Calculated properties

1. amorphous InGaZnO4 bearing 6.9 OH groups per square nanometer, Ga atom (in CH4GaO; bonded to C and O, and to 2 O of the surface) of the adsorbed product of the step O-GaMe2* + H2O → O-GaMe(OH)* + CH4 (earlier: GaMe3 binds at O-H and loses Me as CH4), coverage 0.86 per nm²: r2SCAN on r2SCAN+rVV10 geometries (remark: one small patch, and a learned potential made the glass; the surface is metastable, as it has a lower form; the product may have lower forms) ground-state Bader charge of Ga 1.67 e, Bader charge of Ga with the core hole (hole charge included) 2.01 e, core-hole-induced increase in the adsorbate's Bader electron count (overestimates CT) 0.36